| crystal | space group | case | method | result |
|---|---|---|---|---|
| Ba2Ag | P31m | - | PBEsol | lattice constant a 9.000 Å; lattice constant c 5.021 Å |
| NbRuCoNi | Pmmm | neutral Co vacancy, 32-atom cell, from the pure elements | SevenNet-l3i5 (machine-learned potential) | defect formation energy 1.24 eV |
| Zr2VSe6 | - | neutral Zr on the vanadium site in a sheet, 36 atoms per supercell, pure elements as reference | PBEsol | defect formation energy -2.23 eV |
| rhombohedral LaTlSeTe | R3m | - | PET-MAD-S 1.6 (machine-learned potential) | shear modulus (Hill average) 15.81 GPa; Young's modulus (Hill average) 39.85 GPa; elastic constant C11 56.93 GPa; elastic constant C12 18.25 GPa; elastic constant C13 17.13 GPa; elastic constant C33 36.13 GPa |
| tetragonal HfMn2P2 | I4/mmm | (100) surface, 3.8 Å thick film | r2SCAN | density of states within about 0.2 eV of the Fermi level 0.605 states/eV per atom; spin polarisation near the Fermi level -14.50 %; largest spin moment on one atom 3.635 μB |
| tetragonal ordered HgS0.5Te0.5 | I-42d | (110) surface, 6.6 Å thick film | r2SCAN | mean distance to the nearest neighbour 2.580 Å; distance between the film's outermost nuclei 5.162 Å; shortest distance between two atoms 2.482 Å |
| Y5HfP6 | C2/m | (010) surface, 5.9 Å film | r²SCAN+SOC | work function 3.25 eV |
| orthorhombic Sr3VN3 | Cmcm | neutral vacant Sr site (site 2 of 2), supercell of 28 atoms | GAM | net spin moment of the cell 2 μB; largest spin moment on one atom 0.611 μB |